Calculated properties

formula  symmetry  case  functional  result
Al2AsP  P3m1  -  LDA  elastic Debye temperature 450.2 K
Ga2AlAs2Bi  I-4m2  -  PET-MAD-S 1.6 (machine-learned potential)  volume 25.7 Å³ per atom
MoGeSi  I4mm  +2% (001) biaxial strain  PBEsol  energy relative to the unstrained cell 14.55 meV/atom; mean in-plane stress, positive in tension 7.958 GPa
Na2ReCl6  Fm-3m  -  WC  theoretical band gap 0.63 eV